Simulation summary

| formula | symmetry | method | enthalpy of formation [eV per atom] |
|---|---|---|---|
| CsCl-type YAu | - | DFT (r2SCAN) | -0.92 |
| Ba7RhTa16O48 | C2/m | r²SCANh | -3.15 |
| aluminum tungsten oxide (AlWO$_4$) | #12 | DFT (r2SCAN) | -2.71 |
| Li2PrGe2 | I4/mmm | DFT (r2SCAN) | -0.66 |
| Pb15AuTe24 | P1 | r²SCAN+rVV10 | -0.28 |
| Mg15CdSe8S8 | Fmm2 | r²SCANh | -1.53 |
| MnPd4 | I4/m | DFT (r2SCAN) | -0.29 |
| CrAl31Bi16Sb16 | C2 | r²SCAN+rVV10 | -0.08 |